DFT results

Within RPBE//rev-vdW-DF2, an acac overlayer on the (111) face of rhodium (1.01 nm² cell, acac: acetylacetonate) (remark: not checked against measurements) is found to have an average formation energy per adsorbate at a coverage of 1.0 nm⁻², relative to gas-phase CH4, H2O and H2 of 6.76 eV, an average formation energy per adsorbate at a coverage of 2.0 nm⁻², relative to gas-phase CH4, H2O and H2 of 6.79 eV, an average formation energy per adsorbate at a coverage of 3.0 nm⁻², relative to gas-phase CH4, H2O and H2 of 7.15 eV, an average formation energy per adsorbate at a coverage of 4.0 nm⁻², relative to gas-phase CH4, H2O and H2 of 7.89 eV and an average formation energy per adsorbate at a coverage of 5.0 nm⁻², relative to gas-phase CH4, H2O and H2 of 7.90 eV.

Within LAK on r2SCAN geometries, an O atom (bonded to 3 Ga; 2.59 Å from the defect) at interstitial H (charge -1; as a hydroxyl; nearest metals Ga at 2.3 Å, In at 2.6 Å, Ga at 2.7 Å, In at 3.0 Å and Ga at 3.5 Å) in amorphous ternary oxide containing indium and gallium in a mole ratio of 2 to 1 (remark: such values missed their lab check; a learned potential made the glass; it may ionize in a larger cell; metals trap two of the electrons, and in HSE06 such forms are almost never as stable as charge +1; includes a lasting rearrangement of the glass) is found to have a NQCC C_Q for ¹⁷O of 4.23 MHz.

An O atom (bonded to 1 Ga and 3 Zn; 3.40 Å from the defect) at interstitial H (charge +1; as a hydroxyl; nearest metals Zn at 2.3 Å, Zn at 2.4 Å, Zn at 2.5 Å, Zn at 2.7 Å and Zn at 3.0 Å) in amorphous ternary oxide containing gallium and zinc in a mole ratio of 1 to 5 was studied in LAK on r2SCAN geometries (remark: such values missed their lab check; a learned potential made the glass), where its NQCC C_Q for ¹⁷O equals -3.74 MHz.

Within scalar-relativistic r2SCAN, an isolated system of one neutral magnesium atom and one neutral cobalt atom (Mg → Co (at rest), vs. E_lab, classical scattering on the repulsive part of V(r), lowest state found) (remark: not checked against measurements) is found to have a nuclear stopping power per unit atomic number density at 141 eV of 162 eV Å², a nuclear stopping power per unit atomic number density at 424 eV of 285 eV Å², a nuclear stopping power per unit atomic number density at 1412 eV of 446 eV Å² and a nuclear stopping power per unit atomic number density at 4237 eV of 615 eV Å².

An oxygen divacancy in hexagonal La2O3 (P-3m1, trigonal) (charge -2, spin 1, on the O site with 6 La at a mean 2.73 Å and the O site with 4 La at a mean 2.39 Å, about Cs symmetry, nucleus: La with 6 O at 2.38 to 2.85 Å, 3.69 Å from the atom with the most spin) was studied in PBEsol on HSE06 geometries (remark: hardly checked against measurements for such a metal; the orbital term is left out, and may be large; the isotropic part lacks core polarization), where its isotropic HFCC for lanthanum-139 equals 5.31 MHz and its ¹³⁹La dipolar hyperfine term A_dip (A∥ = A_iso + 2A_dip) equals 3.80 MHz.

SiMe3(NHSiMe3) adsorbed on bare cubic TaN(100), distorted (coverage 0.65 per nm², reacted: split into SiC3H10N (on Ta) and SiC3H9 (on Ta), 1 Si-N bond opened) was studied in vdW-DF2 (remark: the same calculation in r2SCAN+rVV10 missed its lab check; the thin slab distorts; the surface is metastable, as it has a lower form; other products may be lower), where its energy change on reactive adsorption of the gas-phase molecule (negative if exothermic) equals -1.51 eV.

Within PBE0-D3(BJ)//ωB97X-D3(BJ), the gas-phase dissociative electron attachment e⁻ + NbS2 → NbS + S⁻ (remark: not checked against measurements) is found to have a thermochemical threshold at 0 K of 2.80 eV.

Within vdW-DF2, MeNH2 adsorbed on bare W(110) (adsorbed as the whole molecule, 0.88 per square nanometre) is found to have a min. d(N–W), adsorbate N to surface W of 2.38 Å.

Within CCSD(T)//PBE0-D3(BJ), the gas-phase reaction SbH2Et → SbH2 + Et is found to have an enthalpy of bond dissociation at 298 K of 226.8 kJ/mol.

the reaction 2 Ni(CH2CHCH2)2(g) + SiH3CH3(g) → Ni2Si(s) + 7/2 CH3CHCH2(g) + 1/2 CH2CCH2(g) + CH3(g) was studied in ωB97M-V with measured sublimation enthalpies and rev-vdW-DF2's formation energy of the solid (remark: this method missed its lab check), where its heat of reaction at 298 K (ΔH) equals -3.36 eV.

Within r2SCAN, amorphous In-Ga-Zn oxide (In:Ga:Zn = 4:1:1) (remark: a learned potential made the glass) is found to have a percentage of Ga atoms with coordination number 4 of 55 %, a percentage of Ga atoms with coordination number 5 of 39 % and a percentage of Ga atoms with coordination number 6 of 6 %.

SiCl3N(CH3)2(a) → N(CH3)2(a) + SiCl3(a) at the Si-terminated TaSi2(10-12) surface was studied in harmonic transition-state theory on optB88-vdW//rev-vdW-DF2 (remark: the same calculation in rev-vdW-DF2 missed its lab check on barriers), where its log10 of the forward rate constant in s⁻¹ at 200 °C equals -0.8, its log10 of the forward rate constant in s⁻¹ at 300 °C equals 1.5, its log10 of the forward rate constant in s⁻¹ at 400 °C equals 3.1, its log10 of the backward rate constant in site⁻¹ s⁻¹ at 300 °C and unit coverages equals -4.7 and its common logarithm of the reaction probability per molecule striking the surface from the gas at 300 °C equals -9.3.

Within LAK on r2SCAN geometries, an O atom (bonded to 1 In, 1 Ga and 1 Zn; 3.01 Å from the defect) at an O vacancy (charge +2; the missing O was bonded to 1 In, 1 Ga and 1 Zn; nearest metals In at 2.2 Å, Zn at 2.3 Å, Ga at 2.8 Å, Zn at 3.1 Å and Zn at 3.4 Å) in amorphous In-Ga-Zn-O (In:Ga:Zn = 1:1:4) (remark: such values missed their lab check; a learned potential made the glass) is found to have a NQCC C_Q for ¹⁷O of 3.82 MHz.

the sublimation Sn(Me)3(OH)(s) → Sn(Me)3(OH)(g) (chain structure, space group P21, an ordered model of a disordered crystal) was studied in r2SCAN-D4//rev-vdW-DF2 (remark: the same calculation in rev-vdW-DF2 missed its lab check on differences between like compounds), where its static sublimation energy without vibrational contributions equals 98.6 kJ/mol, its sublimation enthalpy ΔH_sub at 298 K equals 90.8 kJ/mol and its static sublimation energy (D4 dispersion term only) equals 31.8 kJ/mol.

the gas-phase dissociative ionization e⁻ + AsMe3 → AsMe2⁺ + CH3 + 2 e⁻ was studied in r2SCAN-D4//ωB97X-D3(BJ) (remark: not checked against measurements), where its thermochemical threshold at 0 K equals 10.47 eV.

the gas-phase ion-pair formation e⁻ + Zn(OtBu)2 → Zn(OtBu)⁻ + OtBu⁺ (rearranged) + e⁻ was studied in B2GP-PLYP-D3(BJ)//ωB97X-D3(BJ) (remark: not checked against measurements), where its thermochemical threshold at 0 K equals 7.95 eV.